Computed values

At the hybrid DFT (HSE06) level, an O vacancy with added H near the interface of amorphous Al2O3 on amorphous InGaZnO4 (0.6 Å into the amorphous Al2O3 from interface 1) (remark: one site in one model; one charge is only metastable; the passivant doesn't stay bonded at the defect; its depth differs with its charge; this method missed its lab check) shows an Et − Ev (+3/+1), a-InGaZnO4 of 3.40 eV. At the TASK level, interstitial H near the interface of amorphous SiO2 on amorphous InGaZnO4 (model 2) (5.0 Å into the amorphous SiO2 from interface 2, bonded to 1 O at charge +1, bonded to 1 Si at charge -1) (remark: one site in one model; one charge is only metastable; the same calculation in HSE06 missed its lab check) shows an Et − Ev (+1/0), a-InGaZnO4 of 4.70 eV and an Et − Ev (+1/-1), a-InGaZnO4 of 2.79 eV.